| compound | space group | system | functional | remark | result |
|---|---|---|---|---|---|
| β-gallium(III) oxide | C2/m | complex of Ti substituting for Ga and a Ga monovacancy, charge 0, spin 1, on the Ga site with 4 O at a mean 1.84 Å and the Ga site with 4 O at a mean 1.84 Å, about C2h symmetry, nucleus: Ga with 6 O at 1.92 to 2.08 Å, 1.98 Å from the atom with the most spin, mean of 4 alike | DD-PBE0 on HSE06 geometries | - | quadrupole coupling eQVzz/h of ⁶⁹Ga 12.0 MHz; net spin on the atom (in its Voronoi cell) -0.006 electrons |
| breakdown of Mo(C2H4)F5 already adsorbed on molybdenum (110) into MoF5* and C2H4* | - | - | optB88-vdW//rev-vdW-DF2 | the same calculation in rev-vdW-DF2 missed its lab check | activation barrier from the adsorbed reactant 0.06 eV |
| O vacancy holding one H in amorphous In-Ga-Sn-Zn oxide (In:Ga:Sn:Zn = 2:1:1:2) | - | 0 charge state, H–Zn and H–Sn bond lengths 1.81 and 1.90 Å, shortest H···O distance 2.72 Å | r2SCAN | a learned potential made the glass | Bader charge of H -0.49 e |
| BuPO3H2 adsorbed on Ru(0001), with a full layer of H in fcc hollows | - | non-dissociative adsorption, θ = 0.63 nm⁻² | vdW-DF2 | not checked against measurements | adsorption energy (negative if bound) -0.63 eV |
| α-germanium | - | Ru in an interstitial position | r2SCAN | this charge state isn't settled | distance from the Ru atom to its nearest neighbour, Ge (charge 0) 2.41 Å |
| the reaction AlClF* → AlCl* + F* on Al/Ni-terminated NiAl(110) | - | - | r2SCAN+rVV10//rev-vdW-DF2 | the same calculation in rev-vdW-DF2 missed its lab check | activation barrier from the adsorbed reactant 0.92 eV |
| In-Zn-O in the amorphous phase (In:Zn at. ratio 1:3) | - | Zn atom (neighbours O at 1.94, 1.95, 2.03 and 2.04 Å; H at 1.85 Å; nearest metal In at 2.85 Å; 1.85 Å from the defect) at interstitial H (charge 0; as H on metal; nearest metals Zn at 1.8 Å, Zn at 2.0 Å, In at 2.3 Å, In at 3.0 Å and Zn at 3.1 Å) | r2SCAN | a learned potential made the glass; the structure isn't a minimum in HSE06; the isotropic part lacks core polarization; this form is never the stable one in HSE06 | isotropic ⁶⁷Zn hyperfine coupling -42.6 MHz; principal ⁶⁷Zn hyperfine value (smallest in size) -35.1 MHz; principal ⁶⁷Zn hyperfine value (middle in size) -39.4 MHz; principal ⁶⁷Zn hyperfine value (largest in size) -53.2 MHz |
| Pt(111) (clean surface) | - | reaction SiMe2(NMe2)2 → C6H17N2Si* + H* (by C-H scission; SiMe2(NMe2)2 = bis(dimethylamino)dimethylsilane), in-plane cell area 1.07 nm² | optB88-vdW//r2SCAN+rVV10 | r2SCAN+rVV10 missed its lab check on barriers; its electronic state is in doubt | activation barrier (from the adsorbed state) 0.77 eV; transition-state energy (relative to the separated reactants) -0.90 eV |
| reaction cyclo[CH(SiCl)CHCHCHCH]* → cyclo[CH(Si)CHCHCHCH]* + Cl* on Si-terminated ZrSi2(021) (axes c < a < b) | - | - | optB88-vdW//rev-vdW-DF2 | not checked against measurements | reaction energy (each species adsorbed separately) -0.77 eV |
| Ni_4 cluster on the clean TiN(100) surface | - | minimum-energy surface-parallel geometry | r2SCAN+rVV10 | - | shortest Ni-Ni distance within the cluster 2.36 Å; shortest distance to a surface N atom 1.78 Å; net Bader charge on the cluster -0.39 e; net Hirshfeld spin moment on the cluster 0.0 μB; adhesion energy against the free cluster frozen in this shape (positive if bound) 7.27 eV |
| a-TiO2 with a surface OH coverage of 4.1 per nm² | - | reaction AcOH → OAc* + H* (by O-H scission; AcOH = acetic acid), in-plane cell area 1.46 nm² | ωB97M-V//r2SCAN+rVV10 | r2SCAN+rVV10 missed its lab check on barriers; one patch of a glass that a learned potential made | activation barrier (from the adsorbed state) 0.27 eV; transition-state energy (relative to the separated reactants) -1.01 eV |
| scandium-doped wurtzite AlN (25% of cation sites) with dopants only in alternate basal planes | - | Al36Sc12N48 periodic cell, no epitaxial constraint, relaxed lattice, free of domain walls | r2SCAN+rVV10 | - | piezoelectric constant d33 10.9 pm/V; piezoelectric constant d31 -4.2 pm/V; piezoelectric constant d15 -3.2 pm/V; piezoelectric constant d33,f of a clamped film (along c) 6.88 pm/V |
| Mo2N | I41/amd | randomly placed N vacancies, 6.2 per 100 lattice sites, or 19% of the N sites | LDA on PBEsol geometries | the perfect host distorts too; even the perfect host changes shape in PBEsol, so it may not keep this structure | density of states at the Fermi level 0.56 states/(eV atom) |
| gas-phase dissociative electron attachment e⁻ + MeCpH → C6H7 (SMILES [CH2]C1=CC=CC1) + H⁻ | - | parent molecule: 1-methylcyclopentadiene | r2SCAN-D4//ωB97X-D3(BJ) | not checked against measurements | thermochemical threshold energy at 0 K 2.49 eV |
| PZT 50/50 (Pb2ZrTiO6) | R3m | Mo substituting for Ti | DD-RSH-CAM | a charge may not be stable; less sure for a partly filled d or f shell; the carriers may be the host's own | transition level above valence band (-1/-2) 2.91 eV; transition level below conduction band (-1/-2) 1.48 eV |
| 6-cation-layer free-standing (10-10) slab of hexagonal wurtzite ZnO (P63mc) | - | cell: 2×1, cell area: 34 Å², NH3 uptake: 2 per face per cell | PBEsol on r2SCAN+rVV10 geometries | not checked against measurements; sensitive to the arrangement of H | magnitude of the difference between its faces' vacuum levels 0.01 eV |
| transition state of the gas-phase ligand exchange Pt(MeCp)(CH3)3 + SiH2I2 → Pt(MeCp)(CH3)2I + SiH2ICH3 | - | on the singlet potential energy surface | ωB97X-D3(BJ) | - | Si-C distance (forming bond) 1.99 Å; Si-C Mayer bond order (forming bond) 0.92 |
| intermediate in the aqueous oxidation of the Si-Si bond of SiH(GeH3)2-SiH3 (a cluster model of SiGe) by HO2⁻ | - | 3 further explicit waters, etchant at 1 mol/L, multistep oxidation; at this point: with the bond whole | ωB97M-V/SMD//B3LYP-D4 | - | Si-Si Wiberg bond order (bond to the leaving group) 0.92; intrinsic atomic orbital charge on the central Si 0.06 e; intrinsic atomic orbital charge on the leaving Si 0.54 e |
| amorphous In-Ga-Zn-O (In:Ga:Zn = 2:3:1) | - | O atom (bonded to 1 In and 2 Ga; 2.62 Å from the defect) at interstitial H (charge -1; as a hydroxyl; nearest metals Zn at 2.5 Å, Ga at 2.6 Å, In at 2.8 Å, In at 2.9 Å and In at 3.0 Å) | LAK on r2SCAN geometries | such values missed their lab check; a learned potential made the glass; metals trap two of the electrons, and in HSE06 such forms are almost never as stable as charge +1; includes a lasting rearrangement of the glass | quadrupole coupling C_Q of ¹⁷O 4.61 MHz |
| clean InN(0001)-(2×2) with In adatoms | - | neutral Ga atom on In's site, in-plane supercell area 1.30 nm² | HSE06-D3(BJ)//r2SCAN+rVV10 | r2SCAN+rVV10 missed its lab check; its electronic state is in doubt | segregation energy from the fifth atomic layer to an adatom's place (negative if favourable) 0.98 eV; segregation energy from the fifth atomic layer to the top atomic layer (a threefold site) (negative if favourable) 0.09 eV; segregation energy from the fifth atomic layer to the third atomic layer (negative if favourable) 0.00 eV |
| the gas-phase reaction CH3CH2SH + SiF(OSiH3)3 → HF + Si(OSiH3)3(SCH2CH3) | - | second reactant: a molecular model of a fluoride; surface modeled: silica | ωB97M-V//ωB97X-D3(BJ) | not checked against measurements | reaction enthalpy at 298 K 92.0 kJ/mol; Gibbs energy of reaction at 100 °C and 1 bar 107.2 kJ/mol; Gibbs energy of reaction at 200 °C and 1 bar 111.8 kJ/mol; Gibbs energy of reaction at 300 °C and 1 bar 116.5 kJ/mol; Gibbs energy of reaction at 400 °C and 1 bar 121.2 kJ/mol |
| Tl-doped β-Ga2O3 (C2/m, 4.17% of Ga sites substituted, 1.6×10²¹ cm⁻³) | - | neutral dopant in a periodic supercell, site coordinated by 6 O, undoped r2SCAN lattice parameters, Cs site symmetry, without SOC | LAK on r2SCAN geometries | not checked against measurements | shift on doping of the lowest level into which the valence band edge splits -0.169 eV; spectral weight of the lowest level into which the valence band edge splits 13 %; shift on doping of the second-lowest level into which the valence band edge splits 0.020 eV; spectral weight of the second-lowest level into which the valence band edge splits 75 % |
| adsorbed CH2OH on the Si termination of C49-TiSi2(021) (indexed with a < c < b) | - | - | r2SCAN+rVV10//rev-vdW-DF2 | the same calculation in rev-vdW-DF2 missed its lab check | formation energy (against CH4(g), H2O(g) and H2(g)) 0.47 eV |
| amorphous HfO2 surface at a coverage of 6.7 OH per nm² | - | surface O atom (bonded to 2 H and Hf; donating 2 H bonds to O; 1.2 Å below the adsorbate-free surface's top heavy atom) beside reacted CF3COOH (split into C2F3O2 (on Hf) and H (on O)), at a coverage of 0.84/nm² | HSE06 ΔSCF on r2SCAN+rVV10 geometries | its lab check passed, but had no case like this; one small patch, and a learned potential made the glass; other products may be lower | core-level O 1s binding energy (from the vacuum level of the adsorbate-free surface, calibrated to one measured line) 538.33 eV; core-level O 1s binding-energy shift (relative to the substrate's own line) 3.98 eV |
| the gas-phase dissociative electron attachment e⁻ + POCl2 → PCl2 + O⁻ | - | - | ωB97M-V//ωB97X-D3(BJ) | not checked against measurements | thermochemical threshold energy at 0 K 3.31 eV |
| CF2 adsorbed on bare α-Al2O3(0001) | - | coverage 0.73 per nm², reacted: split into CF (on Al and O) and F (on Al), 1 C-F bond opened | r2SCAN+rVV10 | not checked against measurements; other products may be lower | reactive adsorption energy from the gas (negative if exothermic) -2.63 eV |
| freestanding ZrO2 membrane with (101) faces and 8 cation layers, derived from the polar oIII polymorph (Pca2_1) | - | c as the polar axis, biaxial strain of +3%, OH⁻/H⁺ adsorbed on the positive/negative polar surfaces, 1 each per 39 Å² | r2SCAN+rVV10 | the same calculation in HSE06 missed its lab check; sensitive to the arrangement of H; the k-mesh can miss a band edge | ionisation energy (from the bulk band edge, polarization's positive face) 7.44 eV; ionisation energy (from the bulk band edge, polarization's negative face) 5.88 eV |
| interstitial H atom near the interface of a Si3N4 layer on Si(001) | - | 1.0 Å into Si, measured from interface 1, 1 N bonds (q = +1), 1 Si bonds (q = -1) | HSE06 | one site in one model; this method missed its lab check | isotropic Si-29 hyperfine coupling of the atom with the most spin (charge state 0) -221.6 MHz |
| InGaZnO4 quenched into the amorphous state at 270 K ps⁻¹ | - | Zn atom (neighbours O at 1.91, 1.93 and 2.09 Å; H at 1.72 Å; nearest metal In at 3.16 Å; 1.72 Å from the defect) at an O vacancy holding one H (charge +1; as H on metal; the missing O was bonded to 2 In and 1 Zn; nearest metals Zn at 1.9 Å, In at 2.1 Å, In at 2.3 Å, Ga at 3.2 Å and Ga at 3.3 Å) | HSE06 ΔSCF on r2SCAN geometries | not checked against measurements; a learned potential made the glass; without the cell's charged background, about 0.2 eV higher per unit of positive charge | core-level Zn 2p binding-energy shift (relative to its element's mean in the defect-free film) -0.11 eV |
| the gas-phase ion-pair formation e⁻ + Bi(vinyl)3 → Bi(vinyl)2⁺ + C2H3⁻ + e⁻ | - | - | CCSD(T)//ωB97X-D3(BJ) | not checked against measurements | thermochemical threshold energy at 0 K 8.74 eV |
| gas-phase reaction BHF2 → BF + HF | - | - | optB88-vdW//PBE0-D3(BJ) | not checked against measurements | reaction enthalpy at 298 K 366.9 kJ/mol |
| O vacancy with extra NH, near the a-HfO2/a-In2O3 interface | - | in the amorphous In2O3, 0.6 Å away from interface 1 | HSE06 | one site in one model | net spin moment (charge state +2) 0.00 μB |